First-principles data

We ran DFT (r2SCAN) on Sc4Zr3TaN8 (R-3m) and found that its N(E_F) with SOC is 0.26 per eV per atom and its cohesion energy calculated with SO coupling is 6.91 eV atom⁻¹. When O6 Pd1 Rh1 Te1 (P-31c, No. 163) is calculated with DFT (r2SCAN), the N(E_F) with SOC is 0.15 per eV per atom. When Mg4AuZn3 (R-3m) is calculated with DFT (r2SCAN), the N(E_F) with SOC is 0.29 per eV per atom. We ran DFT (r2SCAN) on PdAu2Zn5 (I4/mmm) and found that its N(E_F) with SOC is 0.21 per eV per atom. We ran r2SCAN+U on NiCmO3 (Pnma, No. 62) and found that its N(E_F) with SOC is 0.43 per eV per atom. When the Hf-Rh-Pd-Zn compound HfRhPdZn (I-4m2, No. 119) is calculated with DFT (r2SCAN), the N(E_F) with SOC is 0.29 per eV per atom. We ran DFT (r2SCAN) on hafnium rhodium nitride (Hf4RhN2) (Cmcm, No. 63) and found that its N(E_F) with SOC is 0.38 per eV per atom and its cohesion energy calculated with SO coupling is 6.97 eV atom⁻¹. We ran r2SCAN+rVV10 on barium magnesium indium antimonide (Ba2MgIn2Sb4) (C2/m, No. 12) and found that its N(E_F) with SOC is 0.22 per eV per atom. When lithium platinum mercury germanide (Li4PtHgGe2) (P-4m2, No. 115) is calculated with DFT (r2SCAN), the N(E_F) with SOC is 0.24 per eV per atom. We ran r2SCAN+rVV10 on ordered TaTe1.5S0.5 (P-1, No. 2) and found that its N(E_F) with SOC is 0.37 per eV per atom. We ran DFT (r2SCAN) on the Pd-Pt-Al compound PdPt8Al2 (C2/m, No. 12) and found that its N(E_F) with SOC is 0.64 per eV per atom. When the Mn-Ni-Pd-Pt compound MnNiPdPt (Pmmm, No. 47) is calculated with DFT (r2SCAN), the N(E_F) with SOC is 0.60 per eV per atom.